DFT results

Li2MgY3S6 in C2/m
functional: r²SCAN+SOC
V/N: 20 Å3/atom

YSc2As3 in I4/mmm
functional: DFT-PBEsol
lowest Γ-point phonon frequency excluding acoustic modes (imaginary reported as negative): 83.53 1/cm

NbIr2Co in P4/mmm
functional: vdW-DF-cx
density of states N(E) averaged over approximately EF ± 0.2 eV: 0.533 states/eV per atom
avg. Fermi velocity vF: 4.826 10⁵ m/s

Cd5MgS5Se in Cm
functional: HSE06@PBE
computed smallest direct gap: 2.126 eV